With DFT (r2SCAN), we obtain for Ti6FeIn2 (space group Amm2) a N(EF) of 0.77 per eV per atom.
Calculations on Zr8CoNi2 (space group #139) with DFT (r2SCAN) yield a N(EF) of 0.86 per eV per atom.
Calculations on HfZnGa (space group #187) with DFT (r2SCAN) yield a N(EF) of 0.33 per eV per atom.
Calculations on Sr3In4Ga2 (space group #12) with DFT (r2SCAN) yield a N(EF) of 0.33 per eV per atom.
Calculations on Cu13Zn3 (space group #187) with DFT (r2SCAN) yield a N(EF) of 0.26 per eV per atom.
Calculations on Sr8PtN4 (space group #166) with r²SCAN+rVV10 yield a N(EF) of 0.13 per eV per atom.
Calculations on Y6Rh5Au (space group #65) with DFT (r2SCAN) yield a N(EF) of 0.53 per eV per atom.
With DFT (r2SCAN), we obtain for GdCoSi2 (space group #63) a N(EF) of 0.42 per eV per atom.
Calculations on Mg16AuZn12 (space group #8) with DFT (r2SCAN) yield a N(EF) of 0.31 per eV per atom.
With DFT (r2SCAN), we obtain for Sr2Rh2Ga3 (space group C2/m) a N(EF) of 0.38 per eV per atom.
With DFT (r2SCAN), we obtain for Ca2Cu5Au12 (space group #166) a N(EF) of 0.30 per eV per atom.
With DFT (r2SCAN), we obtain for SrCu5In (space group #119) a N(EF) of 0.33 per eV per atom.
With DFT (r2SCAN), we obtain for Co5PdS8 (space group #216) a N(EF) of 0.35 per eV per atom.
With DFT (r2SCAN), we obtain for NbPd2Pt (space group #59) a N(EF) of 0.54 per eV per atom.
With DFT (r2SCAN), we obtain for Y2MgIn2 (space group P4/mbm) a N(EF) of 0.63 per eV per atom.
With DFT (r2SCAN), we obtain for Ag2Mg2AsO6 (space group #12) a N(EF) of 0.23 per eV per atom.